{"compound": "SiO2 on the (0001) and (000-1) surfaces of 4H-SiC", "system": "C atom (bonded to 1 H at 1.09 Å, 1 C at 1.70 Å and 2 Si at 1.86 to 1.87 Å; 3.8 Å from the defect's centre; 0.1 Å into the amorphous SiO2 from the interface at the Si face (0001) of 4H-SiC) at an O vacancy (charge +2; 2.7 Å into the amorphous SiO2 from the interface at the Si face (0001) of 4H-SiC) in a stack", "method": "HSE", "remark": "one small model of the interface", "ground-state intrinsic atomic orbital (IAO) charge on the carbon atom [e]": -0.63}